r2SCAN+rVV10 run on a-SiO2 (4.1 OH/nm²), etch step (*O)SiF3 + H2(g) → *OH + SiHF3(g) (H2 breaking the last Si-O back bond; once the site has reacted with 2 HF), at the Si that starts bonded to F at 1.56, F at 1.57, F at 1.57 and O at 1.60 Å, whose 1.60 Å bond breaks, 1.45 nm² cell (remark: one patch of a glass that a learned potential made; one site of one small amorphous model; the surface is metastable, as it has a lower form) finished: Si-H distance at the transition state (a bond that the reaction forms) = 1.63 Å, O-H distance at the transition state (a bond that the reaction forms) = 1.17 Å, TS bond distance of the H–H bond cleaved in the reaction = 1.10 Å, scissile Si–O bond length in the transition structure = 1.79 Å, lower limit of the transition-state imaginary vibrational frequency = 1249 cm⁻¹
r2SCAN+rVV10 run on H/Si(100)-(2×1) with H-Si-Si-H dimers, etch step (*Si)SiH3 → *SiH + SiH2(g) (SiH2 leaving; once the site has reacted with 2 H2), 1.18 nm² cell (remark: the saddle covers only part of the step) finished: Si-H distance at the transition state (a bond that the reaction forms) = 1.71 Å, scissile Si–H bond length in the transition structure = 1.68 Å, TS bond distance of the Si–Si bond cleaved in the reaction = 2.39 Å